Computed values

crystal	space group	case	theory	V/N [A^3/atom]
PtNi3Al4	Pm	+3% uniaxial strain along [010]	PBEsol	12.8
orthorhombic gold tantalum niobium sulfide (Au2TaNbS6)	Pmc21	-	rev-vdW-DF2	21.3
Sr2HfPbO6	Fm-3m	-	PBEsol	14.4
In4LiF5	R-3m	-	SevenNet-0 (machine-learned potential)	17.3
cubic HfOS (hafnium oxysulfide)	P213	-	MACE-MPA-0+D3(BJ) (machine-learned potential)	14.9
trigonal LiCuClBr	P3m1	-	optB88-vdW	22.1
monoclinic tantalum tungsten niobium phosphide (TaWNbP3)	Cm	-	r²SCAN	15.4
orthorhombic Pt2In3Al intermetallic	Cmmm	(001) plane strained biaxially by -4.5%	PET-MAD-S 1.6 (machine-learned potential)	19.9